Computed values

Task: estimate the r2SCAN result for a neutral platinum-on-aluminum antisite defect (Pt_Al) in Pt₆PdAl in No. 123 (32-atom supercell, elemental reference states).
Answer: defect formation energy 2.85 eV

Task: estimate the r2SCAN result for a (100) thin film of FePt₂Ni₈ (slab thickness of about 12 Å, surface indexed in the ordered cell).
Answer: density of states within about 0.2 eV of the Fermi level 0.838 states/eV per atom, spin polarisation near the Fermi level -64.79 % and largest spin moment on one atom 3.119 μB

Q: What does r2SCAN give for the neutral hydrogen vacancy (V_H) in BeH₂ in No. 122 (supercell of 48 atoms, under beryllium-rich conditions)?
A: The defect formation energy is 1.60 eV.

Task: estimate the SCAN+rVV10 result for the (11-20) surface of Sn2Ge3SeTe4 in R3m (4.3 Å film).
Answer: electron affinity 3.96 eV